Formula  Symmetry  Theory  Incompressibility [GPa]
YScGa2  No. 38  SevenNet-0 (machine-learned potential)  67
Sr2Ag8ZnHg  No. 187  DFT-PBEsol  75
Pt4Mg3In5  No. 215  PET-OMat-S (machine-learned potential)  82
PdPt2Sn4  No. 8  MACE-MPA-0 (machine-learned potential)  95